r2SCAN meta-GGA gives Pb₂FeIrO₈ [Cmmm, No. 65] an avg. Bader vol. (Pb) of 13.8 Å3, an avg. Bader vol. (Fe) of 8.1 Å3, an avg. Bader vol. (Ir) of 11.7 Å3 and an avg. Bader vol. (O) of 12.6 Å3.

r2SCAN meta-GGA gives HfTi4Al [Cmmm] a magnitude of the Al quadrupole coupling constant of 4.36 MHz and a maximum aluminum nuclear quadrupole resonance (NQR) frequency of 1.31 MHz.

r2SCAN meta-GGA predicts that ordered YGa₀.₂Al₀.₈ [P4/mmm, No. 123] has an ε2 at 3 eV excluding the intraband (Drude) term of 15 and an ε2 at 5 eV excluding the intraband (Drude) term of 4.3.

r²SCAN+rVV10 gives KLiScBr5 [C2/c] an avg. Bader charge (K) of 0.87 e, an avg. Bader charge (Li) of 0.90 e, an avg. Bader charge (Sc) of 1.94 e and an avg. Bader charge (Br) of -0.74 e.